{"compound": "Cs2AuVS4", "space_group": "Fddd", "method": "HSE06", "calculated minimum direct energy gap [eV]": 2.09, "calculated band gap with SOC [eV]": 1.94, "calculated direct gap E_g,dir with spin-orbit coupling included [eV]": 2.07}
{"compound": "CeSe₂Cl₂", "space_group": "C2/m, No. 12", "method": "r2SCAN+rVV10 shifted to the HSE06 gap", "refractive index extrapolated to infinite wavelength": 2.53, "optical permittivity ε_opt": 6.38, "n(589 nm)": 2.52, "birefringence in the long-wavelength limit": 0.173, "optical birefringence at 589 nm": 0.505, "direct absorption edge (α = 1 μm⁻¹) [eV]": 1.42}
{"compound": "CuNpBr₆", "space_group": "C2, No. 5", "method": "r2SCAN+rVV10", "electron effective mass for density of states calculations [m₀]": 6.1, "N_c at 300 K [cm^-3]": 3.7e+20, "energy separation to the next conduction band of the same spin [eV]": 1.15, "effective mass of holes [m₀]": 17, "hole DOS mass m_dh [m₀]": 9.0, "300 K effective density of valence-band states N_V [cm^-3]": 6.7e+20}
{"compound": "Sc₅Ru₄In", "space_group": "P4/mmm, No. 123", "method": "r²SCAN", "remark": "metallic, and in good metals electrons carry most of the heat", "B/G": 2.24, "longitudinal sound velocity [km/s]": 5.28, "transverse speed of sound [km/s]": 2.79, "Debye sound velocity v_D [km/s]": 3.12, "Debye temperature [K]": 358, "κ_L,min [W m-1 K-1]": 0.90}
{"compound": "LiFe₆Ge₅", "space_group": "R3̄m, No. 166", "method": "r²SCAN", "3d-projected electron count per Fe site in the occupied bands": 6.8, "occupied Fe 3d band centre relative to E_F [eV]": -2.88, "4s-projected electron count per Ge site in the occupied bands": 1.5, "occupied Ge 4s band centre relative to E_F [eV]": -9.35, "4p-projected electron count per Ge site in the occupied bands": 3.1, "occupied Ge 4p band centre relative to E_F [eV]": -4.05}
{"compound": "Zr₃Ru₄Ga", "space_group": "P4/mmm, No. 123", "method": "r²SCAN", "imaginary part of the interband dielectric function at 3 eV": 23, "imaginary part of the interband dielectric function at 5 eV": 15}
{"compound": "Sr₂ZnBi₂", "space_group": "Ibam, No. 72", "method": "r2SCAN+rVV10", "calculated band gap with SOC [eV]": 0.00}
{"compound": "NaTl2MnBr6", "space_group": "P-1", "method": "r2SCAN+U+rVV10", "volume per atom [Å3/atom]": 29.8}
{"compound": "Sr₂UNpS₆", "space_group": "P2₁/c, No. 14", "system": "237Np Mössbauer effect", "method": "r2SCAN+rVV10", "Np Mössbauer shift δ (w.r.t. NpAl₂) [mm/s]": -4}
{"compound": "Mg₈In₃", "space_group": "C2/m, No. 12", "method": "r²SCAN", "product of resistivity and electron mean free path along the least favourable axis [×10⁻¹⁶ Ω m²]": 12.4}
{"compound": "NiCoV4O12", "space_group": "P1", "method": "r2SCAN+U", "μ_0M_s [T]": 0.24}
{"compound": "CaMg₅Au₂", "space_group": "Immm, No. 71", "method": "r²SCAN", "CIELAB lightness": 90, "redness (a*)": 0.00, "CIELAB b*": 3, "CIE 1976 a,b chroma": 3}
{"compound": "ZrSi₆₄", "space_group": "P4̄3m, No. 215", "method": "r²SCAN", "net magnetic moment μ [μB per atom]": 0.03}
{"compound": "CsPr₂Ag₃Te₅", "space_group": "Cmcm, No. 63", "method": "r2SCAN+rVV10", "electron effective mass for density of states calculations [m₀]": 0.61, "N_c at 300 K [cm^-3]": 1.2e+19, "ΔE to next CB [eV]": 0.00, "effective mass of holes [m₀]": 0.40, "hole DOS mass m_dh [m₀]": 0.49, "300 K effective density of valence-band states N_V [cm^-3]": 8.6e+18}
{"compound": "BaBiO(BO₃)", "space_group": "Pnma, No. 62", "method": "r²SCAN", "principal EFG component V_zz at the Ba site [×10²¹ V/m²]": -4.77, "EFG asymmetry parameter η at the Ba site": 0.37, "magnitude of the Ba quadrupole coupling constant [MHz]": 27.2, "highest-frequency Ba NQR line [MHz]": 13.9, "principal EFG component V_zz at the Bi site [×10²¹ V/m²]": -97.2, "EFG asymmetry parameter η at the Bi site": 0.29}
{"compound": "C3H14Cl5N", "space_group": "Cc", "method": "r2SCAN+rVV10", "2p-projected electron count per C site in the occupied bands": 3.2, "mean energy of the filled carbon 2p states measured from the valence band edge [eV]": -3.65, "1s-projected electron count per H site in the occupied bands": 0.7, "mean energy of the filled hydrogen 1s states measured from the valence band edge [eV]": -4.74, "2p-projected electron count per N site in the occupied bands": 3.8, "mean energy of the filled nitrogen 2p states measured from the valence band edge [eV]": -7.05}